1. GdOBr (P4/nmm, #129): r2SCAN+rVV10 energy offset ΔE to the next same-spin valence band 0.03 eV
2. Cu2Ni9Fe (P4/mmm, #123): DFT (r2SCAN) volume per atom 10.7 Å³ per atom
3. BiSc2S (R-3m, #166): DFT (r2SCAN) absolute value of eQV_zz/h at the bismuth nucleus 100 MHz, highest zero-field quadrupole resonance frequency of the Bi nuclei 16.7 MHz, EFG Vzz (S) -1.89 ×10²¹ V/m², asymmetry parameter η of the S EFG tensor 0.00, absolute value of eQV_zz/h at the sulfur nucleus 3.17 MHz, highest zero-field quadrupole resonance frequency of the S nuclei 1.59 MHz
4. Pd8Bi2As (C2/m): DFT (r2SCAN) DOS at the Fermi level 0.47 per eV per atom
5. Tl2ZrI2Cl4 (C2/m): r2SCAN+rVV10 dNN(Zr–Cl) 2.46 Å, dNN(Zr–I) 2.89 Å, dNN(Tl–Cl) 3.33 Å
6. PtCuAgO4 (Imma, #74): r2SCAN+U 4d-projected electron count per Ag site in the occupied bands 9.7, DOS-weighted average of E − EF over occupied Ag 4d states -2.44 eV, 3d-projected electron count per Cu site in the occupied bands 9.2, DOS-weighted average of E − EF over occupied Cu 3d states -3.83 eV, 5d-projected electron count per Pt site in the occupied bands 7.5, DOS-weighted average of E − EF over occupied Pt 5d states -4.18 eV
7. Zn2Au8Sb (C2/m, #12): DFT (r2SCAN) real part of the dielectric function at 633 nm -17, ε2 at 633 nm 19
8. Ca3Fe2Se6O18 (R-3c, #167): r2SCAN+U avg. Bader vol. (Ca) 12.1 Å³, avg. Bader vol. (Fe) 7.6 Å³, avg. Bader vol. (Se) 15.8 Å³, avg. Bader vol. (O) 14.6 Å³
9. NH4LaCl4 (I41/a, #88): DFT (r2SCAN) dNN(N–H) 1.03 Å, dNN(H–Cl) 2.23 Å, dNN(La–Cl) 2.95 Å
10. C12H9O3PSe (R3c): r2SCAN+rVV10 electron mass m* in the basal (ab) plane 7.3 m₀, electron effective mass along the c axis 3.8 m₀
11. LaMgCu (Pmma): DFT (r2SCAN) absorption cross section per unit volume of a small sphere in water from 400 to 700 nm 24 μm²/μm³, absorption cross section per unit volume of a small sphere in water from 700 to 1350 nm 5.1 μm²/μm³
12. antiperovskite Fe3SnN (Pm-3m): DFT (r2SCAN) interband contribution to ε2 at 3 eV 12, interband contribution to ε2 at 5 eV 9.6